When gaseous Cu(acac)(PF3) (name: (acetylacetonato)(trifluorophosphine)copper) is calculated with G0W0@ωB97X-D3(BJ)//ωB97X-D3(BJ) (remark: not checked against measurements), the ionisation energy of occupied level 31, counted from the highest, degenerate levels grouped is 40.3 eV.
We ran DFT-r2SCAN on an extra B atom in amorphous Ta4N5 (in one cell, at the highest saddle of the easiest endless path, with nearby atoms N 1.44, N 1.46, Ta 2.36, Ta 2.39, Ta 2.41, Ta 2.62, Ta 2.77 Å away) (remark: a learned potential made the glass) and found that its partial charge on boron from Bader analysis is 1.54 e, its est. partial vol. of B is 4.9 Å3 and its max. host atom displacement (N moves most) is 0.34 Å.
We ran LAK on r²SCAN geometries on an In atom (bonded to 6 O; 3.48 Å from the defect) at an O vacancy (charge +2; the missing O was bonded to 2 In and 1 Ga; nearest metals Ga at 2.1 Å, In at 2.4 Å, In at 2.4 Å, Zn at 2.9 Å and In at 3.5 Å) in In-Ga-Zn oxide (amorphous, 10:1:1 metal atomic ratio) (remark: such values missed their lab check, which had only other elements; a learned potential made the glass) and found that its ¹¹⁵In nuclear quadrupole coupling constant (C_Q) is -141 MHz.
When the PH₃⁺ + ZrF₄ + 2e⁻ fragmentation channel of gas-phase ZrF₄(PH₃) under electron impact is calculated with CCSD(T)//ωB97X-D3(BJ) (remark: not checked against measurements), the thermodynamic threshold energy at 0 K is 10.20 eV.
We ran r²SCAN with semicore states on an O atom (bonded to 4 In at 2.12 to 2.39 Å) in a-In-Zn-O (cation ratio In:Zn = 5:1) (non-defective cell, melt-quench realization 3) (remark: such values missed their lab check; a learned potential made the glass; the sign means little, as η is near 1) and found that its nuclear quadrupole coupling constant C_Q of ¹⁷O is 2.66 MHz.
We ran r²SCAN ΔSCF on a Zn atom (neighbours O at 1.90, 1.96 and 2.00 Å; H at 1.67 Å; nearest metal Zn at 3.01 Å; 1.67 Å from the defect) at interstitial H (charge -1; as H on metal; nearest metals Zn at 1.7 Å, Zn at 1.8 Å, Zn at 2.7 Å, Zn at 3.0 Å and Zn at 3.3 Å) in a-Ga-Zn-O (cation ratio Ga:Zn = 1:2) (remark: not checked against measurements; a learned potential made the glass; usually not the lowest form at this charge; includes a lasting rearrangement of the glass; without the cell's charged background, about 0.2 eV higher per unit of positive charge) and found that its Zn 2p BE shift vs. mean Zn BE of the defect-free film is -0.42 eV.
We ran binary-encounter-Bethe (BEB) theory on Hartree-Fock orbitals with an ωB97M-V threshold on gaseous Ga(vinyl)3 (name: trivinylgallium) (remark: this method missed its lab check) and found that its peak electron-impact total ionization cross section (TICS) is 17.9 Å².
When Cr solute in trigonal N1 V2 (space group P3̄1m) (element-rich limits at μ_i = μ_i(pure element) or where a vacancy formation energy reaches zero, other compounds neglected) is calculated with optB86b-vdW on r²SCAN geometries (remark: not checked against measurements), the Q_int (equilibrium, V-rich, from the most stable site) is 4.54 eV and the Q_int (equilibrium, N-rich, from the most stable site) is 6.18 eV.
We ran DFT-r2SCAN on Os diffusion via vacancies in orthorhombic Si2 Ti1 (space group Cmcm) (Ti-site substitution plus Ti vacancy, a < c < b cell convention) (remark: this method missed its lab check; an upper bound) and found that its activation energy of diffusion at a fixed vacancy concentration is 4.14 eV.
We ran r²SCAN on HSE06 geometries on a vacancy–B defect pair (VMg–BMg) in cubic Mg1 O1 (space group Fm3̄m) (charge 0, spin 1/2, about Cs symmetry, nucleus: O with 6 Mg at 2.08 to 2.14 Å, 2.93 Å from the atom with the most spin, mean of 2 alike) (remark: HSE06, which gave the structure, may spread the hole too far; in a test radical the isotropic part was over 25% off the all-electron value) and found that its isotropic ¹⁷O HFCC is -3.34 MHz and its anisotropic ¹⁷O hyperfine coupling constant b (A∥ = a + 2b) is -5.50 MHz.
We ran r²SCAN+rVV10 on the tetragonal (P42/nmc) phase of Hf₀.₅Zr₀.₅O₂ with cation-site Sc on 3.12% of cation sites and anion-site H on 1.56% of anion sites (fully relaxed Zr₁₆Hf₁₅ScO₆₃H supercell, one special quasi-random structure) and found that its ECN(Sc) is 6.7, its d_mean(Sc), bond length is 2.149 Å, its ECN(Hf) is 6.6, its d_mean(Hf), bond length is 2.139 Å, its ECN(Zr) is 6.7 and its d_mean(Zr), bond length is 2.154 Å.
We ran DFT-PBEsol on germanium at the coincidence-lattice interface of rhodium (111) with the nitrogen-terminated (111) face of TiN (area per solute 1.00 nm², supercell with 16:13 surface cells, rotation angle 13.9°, in-plane strains in TiN of -0.4% and -0.4%) (remark: the same calculation in r2SCAN missed its lab check; an idealized interface, with no sites tried inside the TiN) and found that its solute-induced change in the work of separation per solute atom in the Rice-Wang model, solute on the Rh side after fracture (negative = embrittling) is -0.90 eV.
When a Ga atom (with a share of the trapped electrons; neighbours O at 1.97, 1.97, 2.04 and 2.08 Å; nearest metal Ga at 2.44 Å; 2.24 Å from the defect) at interstitial H (charge -1; as a hydroxyl; nearest metals Ga at 2.2 Å, Zn at 2.5 Å, Ga at 2.5 Å, Ga at 2.7 Å and Ga at 3.1 Å) in a-Ga-Zn-O (cation ratio Ga:Zn = 5:1) is calculated with HSE06 on r²SCAN geometries (remark: such values missed their lab check; a learned potential made the glass; metals trap two of the electrons; includes a lasting rearrangement of the glass), the C_Q(⁷¹Ga) is -24.5 MHz and the electric field gradient asymmetry parameter is 0.71.
When the aqueous cleavage of the In-As bond of In(OH)2(H2O)-AsH2 (a cluster model of InAs) by HF (1 further explicit water, etchant at 1 mol/L, a path on which the metal first binds the new group) is calculated with DLPNO-CCSD(T)/CBS//B3LYP-D4 plus ωB97M-V/SMD solvation (remark: this method missed its lab check; the metal has fewer neighbors than in many solids, so may react far more easily than its film; the metal may hold too few waters; ωB97M-V's barriers on metals are below measured ones), the overall free-energy barrier ΔG‡ (25 °C, largest climb from the reactants or any earlier minimum) is 109.2 kJ/mol and the log₁₀(k_TST/s⁻¹) per bond (25 °C, [etchant] = 1 M) is -6.3.
When the product complex of the gas-phase abstraction Al(N(CH3)2)3 + O → Al(CH3NCH2)(N(CH3)2)2 + OH (triplet) is calculated with ωB97X-D3(BJ), the C–H separation for the bond that undergoes scission in the reaction is 4.02 Å, the C-H Mayer bond order (bond broken by the reaction) is 0.00, the r(O–H) for the bond made in the reaction is 0.96 Å and the Mayer bond order of the O–H bond formed in the reaction is 0.94.
We ran DFT-HSE06 on the H-decorated V_O near the interface between SiO₂ and the polar GaN surfaces (Ga-face (0001) GaN/a-SiO₂ interface 1, 2.5 Å into the SiO₂) (remark: one site in one model; the passivant doesn't stay bonded at the defect; this method missed its lab check) and found that its defect transition level (+1/-1) above E_V of GaN is 2.62 eV.